Calculated properties

Calculations on carbon at the oxygen position (C(O)) in alpha-aluminum(III) oxide (charge +1, spin 1/2, about C1 symmetry, nucleus: Al with 5 O at 1.87 to 2.02 Å and 1 C at 1.94 Å, 1.94 Å from the atom with the most spin) with DD-PBE0 on HSE06 geometries (remark: this charge is never the stable one) yield an aluminum-27 nuclear quadrupole coupling eQV_zz/h of -12.7 MHz and a spin density integrated over the atom's Voronoi cell of -0.001 electrons.